formula & system & theory & remark & result \\
\hline
unsupported (100) nanosheet comprising 7 cationic layers of antipolar Pbca-Hf0.5Zr0.5O2 & pristine surface, alternating planes of hafnium and zirconium, indexed using lattice parameters 10.0, 5.2 and 5.1 Å & r²SCAN+rVV10 & not checked against measurements & ECoN in cation layer 1 (numbered from the side with the higher vacuum level) 4.8; ECoN in cation layer 2 (numbered from the side with the higher vacuum level) 6.4; ECoN in cation layer 3 (numbered from the side with the higher vacuum level) 6.2; ECoN in cation layer 4 (numbered from the side with the higher vacuum level) 6.8; ECoN in cation layer 5 (numbered from the side with the higher vacuum level) 6.9; ECoN in cation layer 6 (numbered from the side with the higher vacuum level) 6.8 \\
unsupported (001) nanosheet comprising 4 cationic layers of antipolar Pbca-HfO2 & indices defined for lattice constants 10.0, 5.2, 5.0 Å, nothing adsorbed & r²SCAN+rVV10 & not checked against measurements & effective co-ordination number of cation layer 1, counting inwards from each face and averaging the two 5.4; effective co-ordination number of cation layer 2, counting inwards from each face and averaging the two 6.6 \\
vacuum-separated ZrO2 (-101) slab containing 8 cation layers and constructed from the monoclinic structure (space group P21/c) & 35 Å² surface cell, each side modified by 1 × (−3 O, +2 N) & r²SCAN+rVV10 & not checked against measurements & effective co-ordination number of cation layer 1, counting inwards from each face and averaging the two 4.9; effective co-ordination number of cation layer 2, counting inwards from each face and averaging the two 6.3; effective co-ordination number of cation layer 3, counting inwards from each face and averaging the two 6.8; effective co-ordination number of cation layer 4, counting inwards from each face and averaging the two 6.8 \\